Computed values

Q: What does PBE give for zinc-blende SiGe (remark: doubtful)?
A: The enthalpy of mixing ΔH_mix with respect to pure Fd3̄m silicon and Fd3̄m germanium is 32.14 meV/atom.

Task: estimate the WC result for Si₃Ge (P4̄m2, no. 115) (remark: doubtful: it includes the strain energy of another functional's geometry).
Answer: enthalpy of mixing ΔH_mix with respect to pure Fd3̄m silicon and Fd3̄m germanium 10.95 meV/atom

Q: What does r2SCAN+rVV10 give for SiGe7 (P-43m) (remark: doubtful: it includes the strain energy of another functional's geometry)?
A: The enthalpy of mixing ΔH_mix with respect to pure Fd3̄m silicon and Fd3̄m germanium is 5.397 meV/atom.

Q: What does PBEsol give for Si₅Ge₃ (P4̄3m, no. 215)?
A: The enthalpy of mixing ΔH_mix with respect to pure Fd3̄m silicon and Fd3̄m germanium is 19.78 meV/atom.